Calculated properties

AuGaSe2 [P42/m], (101) surface, 8.8 Å film | DFT (LDA) (remark: doubtful: it includes the strain energy of another functional's geometry) | surface energy γ: 0.31 J m⁻²
trirutile ZnTa2O6, Na_Ta, substituted fraction x = 1/8 | DFT (LDA) (remark: doubtful: the moment doesn't fit the electron count, so bands are partly filled on this k-mesh) | total spin magnetic moment of the cell: 1.632 Bohr magnetons | largest single-site spin moment (m_max): 0.393 Bohr magnetons
tetragonal ZrIr2Pd [No. 123], neutral Vac_Pd, 32-atom supercell | DFT-r2SCAN | average displacement of first-nearest-neighbor atoms away from the defect site: -0.036 Å | maximum change in position of a host atom: 0.100 Å
monoclinic SnMoSe3Te [No. 6] | DFT (LDA) | cell volume per atom: 23.8 Å³ per atom
Zr3Se2Te4 [P-3m1] | DFT (LDA) | density of states N(E) averaged over approximately E_F ± 0.4 eV: 0.328 states/eV per atom
In7GaSe6S2 [P3m1], neutral S interstitial, 48-atom cell | r²SCAN+D3(BJ) | maximum change in position of a host atom: 1.126 Å
orthorhombic YbPd2Si [No. 62] | DFT-HSE06 | density of states N(E) averaged over approximately E_F ± 0.4 eV: 0.429 states/eV per atom
β-Nb2C, Cr_Nb, substituted fraction x = 1/18 | DFT-r2SCAN | density of states N(E) averaged over approximately E_F ± 0.4 eV: 0.440 states/eV per atom
monoclinic ordered Mg0.5Cd0.5Te [No. 12], neutral Cd_Te (next to 2 Cd and 4 Mg), 48-atom supercell | DFT-r2SCAN | density of states N(E) averaged over approximately E_F ± 0.4 eV: 0.102 states/eV per atom
triclinic MgPb6S7 [No. 2], Sb_S (site 4 of 4), substituted fraction x = 1/14 | DFT-r2SCAN | substitution energy: 2.74 eV
trigonal ordered Ga0.125Al0.875Sb [No. 156], In_Al (site 3 of 7), substituted fraction x = 1/21 | DFT-HSE06 (remark: doubtful: it includes the strain energy of another functional's geometry) | substitution energy: 0.17 eV
trigonal Zr2Ni4ZnAl (10-10) surface [No. 164], t_film = 7.0 Å | DFT-HSE06 (remark: doubtful: it includes the strain energy of another functional's geometry) | surface energy γ: 2.32 J m⁻²